Computed values

amorphous InGaZnO4 (a-InGaZnO4), Ga atom (bonded to 4 O; 3.91 Å from the defect) at interstitial H (charge -1; as H on metal; nearest metals Zn at 1.6 Å, Zn at 1.8 Å, In at 2.7 Å, In at 2.7 Å and Zn at 3.2 Å); LAK on r2SCAN geometries (remark: such values missed their lab check; a learned potential made the glass; usually not the lowest form at this charge; includes a lasting rearrangement of the glass); C_Q(⁷¹Ga): 14.0 MHz
gas-phase oxidative addition Pt(acac)2 + NH3 → PtH(acac)2(NH2), acac: acetylacetonate; transition-state theory with Eckart tunneling on ωB97M-V//ωB97X-D3(BJ) (remark: this method missed its lab check on rates; may be far slower at low pressure); log10 of the ratio of reaction rate to collision rate at 100 °C in the high-pressure limit: -27.3; log10 of the ratio of reaction rate to collision rate at 200 °C in the high-pressure limit: -22.4; log10 of the ratio of reaction rate to collision rate at 300 °C in the high-pressure limit: -19.1; log10 of the ratio of reaction rate to collision rate at 400 °C in the high-pressure limit: -16.7
bare Mo(110), reaction PhPO3H2 → C6H6O3P* + H* (by O-H scission; PhPO3H2 = phenylphosphonic acid), 1.12 nm² cell; RPBE//r2SCAN+rVV10 (remark: not checked against measurements); E(adsorbed products) − E(separated reactants): -3.14 eV
system of two uncharged N atoms in free space, lowest electronic state found, relative to the separated-atom limit; scalar-relativistic ωB97M-V (remark: not checked against measurements); interatomic potential energy U(r) at r = 0.6 Å: 63.17 eV; interatomic potential energy U(r) at r = 0.7 Å: 23.80 eV; interatomic potential energy U(r) at r = 0.8 Å: 3.926 eV; interatomic potential energy U(r) at r = 0.9 Å: -5.459 eV; interatomic potential energy U(r) at r = 1 Å: -9.212 eV
dangling orbital on nitrogen back-bonded to one Al and two Ga atoms close to where Al2O3 meets the Al0.25Ga0.75N(0001) surface, 1.1 Å into the Al0.25Ga0.75N from interface 2, the N face, (000-1), of Al0.25Ga0.75N against Al2O3, total charge 0, reaction: N-H + H′2 → N-H′ + HH′; r2SCAN+rVV10 + transition-state theory with a kT/h prefactor (remark: one path at one site in one model; not checked against measurements); log₁₀ of the forward reaction rate (s⁻¹) including zero-point energy at 125 °C: -18.1; log₁₀ of the forward reaction rate (s⁻¹) including zero-point energy at 400 °C: -5.2; log10(k_rev/s⁻¹) with zero-point energy correction at 125 °C: -18.1; log10(k_rev/s⁻¹) with zero-point energy correction at 400 °C: -5.2
wurtzite AlN [P63mc], Sn on Al's site, net spin 0 μB at charge +1 and 1 μB at charge 0; HSE06 (remark: one charge is never the lowest (negative U); such values missed their lab check); free-to-bound emission linewidth at 0 K (hole capture in charge state 0): 0.58 eV
gaseous IrI(CO)2, name: dicarbonyliodoiridium; binary-encounter-Bethe (BEB) theory on Hartree-Fock orbitals with an ωB97M-V threshold (remark: not checked against measurements; Hartree-Fock's electronic state may differ from DFT's); total EI cross section (70 eV): 14.8 Å²; total EI cross section (100 eV): 14.5 Å²; total EI cross section (200 eV): 11.7 Å²; total EI cross section (500 eV): 7.00 Å²; total EI cross section (1000 eV): 4.29 Å²
cubic boron nitride [F-43m], (111)[-1-12] shear loading, all other σij = 0; r2SCAN; E_strain at shear strain γ = 21%: 320.2 meV per atom; E_strain at shear strain γ = 23.2%: 390.7 meV per atom; E_strain at shear strain γ = 24%: 416.9 meV per atom; E_strain at shear strain γ = 24.5%: 434.1 meV per atom; E_strain at shear strain γ = 24.9%: 449.5 meV per atom